Calculated properties

compound	space group	case	theory	remark	result
a-In-Si-O (In:Si = 5:1) containing an H_i defect	-	-	HISS	a learned potential made the glass; not checked against measurements; in r2SCAN it would probably ionise first at some sites	standard deviation over sites of the lowest single-hop migration barrier for H moving between metal atoms, charge state -1 0.27 eV
GaP	-	tantalum at the gallium position, M_tot = 2 μ_B at q = 0, M_tot = 1 μ_B at q = -1	DD-r²SCAN	the spin is unsure; such values missed their lab check	emission bandwidth at 0 K for hole capture by a center of charge -1 0.12 eV
CH4* → CH3* + H*, Al/Cu-terminated η2-CuAl(001), axes b < c < a	-	-	harmonic transition-state theory on rev-vdW-DF2	this method missed its lab check on barriers	base-10 logarithm of the forward reaction rate constant in s⁻¹ at 200 °C -3.2; base-10 logarithm of the forward reaction rate constant in s⁻¹ at 300 °C -0.9; base-10 logarithm of the forward reaction rate constant in s⁻¹ at 400 °C 0.7; common logarithm of the rate constant of the back reaction in s⁻¹ per site, at 300 °C and unit coverages -0.1; reactive sticking coefficient at 300 °C (log10) -12.1
the reaction Si(CH3)3* → Si(CH3)2* + CH3* on Al/Cu-terminated θ-CuAl2(101)	-	-	harmonic transition-state theory on rev-vdW-DF2	this method missed its lab check on barriers	base-10 logarithm of the forward reaction rate constant in s⁻¹ at 200 °C 5.4; base-10 logarithm of the forward reaction rate constant in s⁻¹ at 300 °C 6.7; base-10 logarithm of the forward reaction rate constant in s⁻¹ at 400 °C 7.6; common logarithm of the rate constant of the back reaction in s⁻¹ per site, at 300 °C and unit coverages 7.9
polar tetragonal (P4mm) BaTiO3(001) slab between the (001) faces of two short-circuited platinum electrodes	-	17 cation planes, terminated by TiO2, fcc Pt lattice-matched to the film, abrupt interfaces, single-domain polarization, all outermost cations at the top interface substituted by Nb, upward polarization (toward the top)	TASK on r²SCAN+rVV10 geometries	the same calculation in HSE06 missed its lab check	electron barrier height for polarization directed away from the interface 0.57 eV; electron Schottky barrier height with polarization pointing toward the interface 0.88 eV; hole SBH at the interface on the tail side of the polarization vector 2.06 eV; hole Schottky barrier height with polarization pointing toward the interface 1.74 eV
an O vacancy with added N near the interface of SiO2 on Si(001) (model 3)	-	0.4 Å into the amorphous SiO2 from interface 1	hybrid DFT (HSE06)	one site in one model; the defect moves or rebonds away from this site	net spin magnetic moment in charge state +1 0.00 μ_B; distance from the N atom to its nearest bonded neighbor, Si, in the +1 charge state 1.748 angstrom; Q(N) from IAO analysis, charge state +1 -1.08 e
gaseous Cu(dmae)2	-	name: bis(2-dimethylaminoethoxo)copper	binary-encounter-Bethe (BEB) theory on G0W0 levels//ωB97X-D3(BJ)	not checked against measurements	total electron-impact ionization cross section at 50 eV 32.2 Å²; total electron-impact ionization cross section at 70 eV 34.9 Å²; total electron-impact ionization cross section at 100 eV 34.9 Å²; total electron-impact ionization cross section at 200 eV 29.1 Å²; total electron-impact ionization cross section at 500 eV 18.0 Å²; total electron-impact ionization cross section at 1000 eV 11.2 Å²
HfO2:Al,H (Pbcn, Al cation fraction 6.25%, H anion fraction 3.12%)	-	no applied stress, one SQS realization with cell contents Hf30Al2O62H2	DFT (LDA)	not checked against measurements	minimum pseudocubic lattice parameter 4.877 angstrom; intermediate pseudocubic lattice parameter 5.111 angstrom; longest pseudocubic lattice parameter 5.602 angstrom
isolated Ta adatom on Ru(0001) under 1.5% biaxial compressive strain	-	-	transition-state theory on RPBE with r²SCAN+rVV10's prefactor	not checked against measurements	jump rate per path along the easiest diffusion direction at 25 °C 7500 s⁻¹; jump rate per path along the easiest diffusion direction at 100 °C 370000 s⁻¹; jump rate per path along the easiest diffusion direction at 250 °C 3.2e+07 s⁻¹; jump rate per path along the easiest diffusion direction at 400 °C 3.8e+08 s⁻¹
w-Al0.67Sc0.33N(0001) capacitor (Mo(110) electrodes, shorted, V = 0)	-	8 cation planes thick, ordered alloy with zigzag chains of the rarer cation, bcc Mo strained to fit the film, abrupt single-domain model, with Hf in place of all the outermost cations at its top interface, polarized away from the top interface	PBEsol on r²SCAN+rVV10 geometries	the same calculation in HSE06 missed its lab check	electron barrier height for polarization directed away from the interface 0.74 eV; electron Schottky barrier height with polarization pointing toward the interface 1.16 eV; hole SBH at the interface on the tail side of the polarization vector 2.09 eV; hole Schottky barrier height with polarization pointing toward the interface 1.66 eV
amorphous oxide with a metal composition of In:Ga:Zn = 3:1:1	-	O atom (bonded to 2 In, 1 Ga and 1 Zn at 1.98 to 2.23 Å), quenched, defect-free, sample ID 7	DFT (r2SCAN)	such values missed their lab check; a learned potential made the glass	¹⁷O quadrupole coupling C_Q (eQV_zz/h) -3.53 MHz; quadrupolar asymmetry 0.64
zinc-blende AlAs	F-43m	Cu on Al's site, in its lowest form at each charge	DD-r²SCAN	not checked against measurements	relaxation volume ΔV_rel of the -1 charge state, Fermi energy at the valence band edge -3.1 Å^3; relaxation volume ΔV_rel of the -1 charge state, Fermi energy at the conduction band edge -0.2 Å^3; min. slope of formation energy vs. (001) biaxial tensile strain across orientational variants of the defect, q = -1, E_F = VBM -46 meV/%; maximum dE_f/dε over defect orientations for biaxial tensile strain in the (001) plane, q = -1, E_F at the VBM 46 meV/%; strain derivative of the defect formation energy for uniaxial stress along [110] (tensile strain positive), charge state -1, E_F at the VBM, minimum over defect orientations -23 meV/%; max. dE_f/dε over orientations (uniaxial stress ∥ [110], tensile ε > 0, q = -1, E_F = E_VBM) 23 meV/%
CHNC(CH3)NCH* on Al/Ru-terminated RuAl(110)	-	-	rev-vdW-DF2	some starts fell apart, so it may be short-lived	nearest surface Ru distance from adsorbate C 2.06 angstrom; nearest surface Al distance from adsorbate N 1.92 angstrom; nearest surface Ru distance from adsorbate N 2.05 angstrom; d_max(C-N) within the adsorbate 1.41 angstrom; intra-adsorbate C–C bond length 1.49 angstrom
fourth transition state in the aqueous cleavage of the Si-N bond of Si(NH2)F2-N(SiH3)2 (a cluster model of silicon nitride) by two HF	-	3 further explicit waters, etchant at 1 mol/L, its parts already together, associative path; at this point: Si-N breaks	B3LYP-D4/C-PCM	-	Si–N(leaving group) distance 3.225 angstrom; abs(ν_imag) 53 cm-1
reaction IrCp(CO)2* → IrCp(CO)* + CO* on Ir(111) precovered with 5.6 NH per nm²	-	supercell area of 1.61 nm²	harmonic transition-state theory on rev-vdW-DF2	this method missed its lab check on clean surfaces' barriers; the layer rearranges into a lower form than its reference; the layer has a lower arrangement that the search missed; counts from the reactant's rearranged layer; the top may be too high, as its layer is in a higher form than the reactant's; the search may have missed a lower arrangement of the layer; may be too fast, as any rise to the separated fragments isn't counted	base-10 logarithm of the forward reaction rate constant in s⁻¹ at 200 °C 6.1; base-10 logarithm of the forward reaction rate constant in s⁻¹ at 300 °C 7.2; base-10 logarithm of the forward reaction rate constant in s⁻¹ at 400 °C 8.0
atomic silicon on the (100) surface of ferromagnetic nickel	-	most favorable site, 1.8 Si atoms nm⁻²	rev-vdW-DF2	-	signed vertical distance of Si above the clean slab's top atoms 1.37 angstrom; d_min(Si–Ni) 2.23 angstrom; net Bader charge of Si 0.54 e; change in slab magnetic moment -1.5 μ_B
amorphous GeSe	-	one H2O molecule, at one cell's lowest site, centred 1.11 Å from the nearest atom of the undisturbed glass, closest contact O to Ge 2.00 Å, at rest	r²SCAN+rVV10	a learned potential made the glass	net Bader charge on the molecule -0.02 e; internuclear distance of the longest bond in the molecule 1.012 angstrom; maximum atomic displacement of the glass 1.02 angstrom; ΔE_strain of the amorphous host 0.70 eV; ΔE_strain remaining in the host after gas removal 0.39 eV
diamond cubic Si	Fd-3m	Zn on Si's site next to interstitial F, in its lowest form at each charge	hybrid DFT (HSE06)	-	lowest principal value of the force dipole tensor at defect charge q = 0 (positive when it dilates the crystal) 2.3 eV; middle principal value of the elastic dipole tensor P_ij at q = 0 (positive = expands the crystal) 10.3 eV; largest principal value of the elastic dipole tensor in charge state 0 (positive for lattice expansion) 16.3 eV
rutile SnO2	P42/mnm, #136	vanadium at the tin position, charge 0, spin 1/2, about D2h symmetry, nucleus: V with 6 O at 1.95 to 1.97 Å, part of the defect and with the most spin	DD-PBE0 on HSE06 geometries	-	spin-up minus spin-down electron count in the atom's Voronoi cell 1.005 electrons
interstitial H near the interface of Al2O3 on Al0.25Ga0.75N(0001)	-	4.6 Å into the amorphous Al2O3 from interface 2, the N face, (000-1), of Al0.25Ga0.75N against Al2O3, bonded to 1 O at charge +1, bonded to 2 Al at charge -1	hybrid DFT (HSE06)	one site in one model; one charge is only metastable; its depth differs with its charge; this method missed its lab check; includes rebonding	ΔQ (+1/0) 3.9 amu^½ Å
hydroxylated hexagonal La2O3(0001), with 10.0 OH per nm²	-	surface O atom (bonded to 3 La, and to Hf of the adsorbate; 0.7 Å below the adsorbate-free surface's top heavy atom) beside intact adsorbed HfCl4, coverage 0.83 per nm²	HSE06 ΔSCF on r²SCAN+rVV10 geometries	its lab check passed, but had no case like this; one of several forms of this termination; the surface is metastable, as it has a lower form; the substrate's O line converged slowly; a bond of the surface opens; a little less sure, as it converged slowly	binding energy offset of the oxygen 1s photoemission peak from the substrate's own peak 1.09 eV
α-cristobalite SiO2(101) with a single-silanol density of 4.9 nm⁻²	-	band of the O-H stretch of weakly hydrogen-bonded OH bonded to Si (the lower in wavenumber of 2 such; one mode per cell) at the reacting site after the step O-SiMe3* + [AlMe2(OiPr)]2 → O-Al2Me3(OiPr)2* + SiMe4 (earlier: SiMe3(NMe2) binds at O-H and loses NMe2 as HNMe2), 1.6 nm² surface cell	DFT (PBEsol)	the product may have lower forms	average length of the stretching bonds 0.981 angstrom
bulk CoCl2	R-3m	etch reaction CoCl2(s) + N2H4(g) → CoCl2(N2H4)(g)	rev-vdW-DF2//r²SCAN+rVV10	only r2SCAN+rVV10 has a lab check's verdict	overall reaction energy per removed atom 0.68 eV
amorphous In-Ga-Zn oxide (In:Ga:Zn = 1:3:6)	-	Ga atom (bonded to 4 O at 1.81 to 1.87 Å), defect-free, quenched sample 6	HSE06 on r²SCAN geometries	such values missed their lab check; a learned potential made the glass	⁷¹Ga quadrupole coupling C_Q (eQV_zz/h) 25.0 MHz